Simulation summary

[rev-vdW-DF2] hydroxylated α-cristobalite SiO2(101) (single silanols, 4.9 OH/nm²), band of the rock of CH3 bonded to C (mixed with the O-C stretch of CH2 bonded to C and O; C-C stretch of CH3 bonded to C; the 2nd highest in wavenumber of 3 such; one mode per cell) at the reacting site after the step O-H* + Hf(OEt)4 → O-Hf(OEt)3* + EtOH, lateral cell size 1.6 nm² (remark: such values missed their lab check in r2SCAN+rVV10; the product may have lower forms): wave number (harmonic) = 1083 cm-1
[r²SCAN+rVV10] fully passivated Si(100)-2×1 with one NH2 on each dimer atom along one side of the row and one H on each along the other, band of the wag of NH2 bonded to Si (2 modes per cell) at the reacting site after the step N-H* + HfCl4 → N-HfCl3* + HCl, lateral cell size 1.2 nm² (remark: the product may have lower forms): harmonic band position averaged over modes with intensities as weights = 485 cm-1, harmonic freq. (deuterated, H → D) = 400 cm-1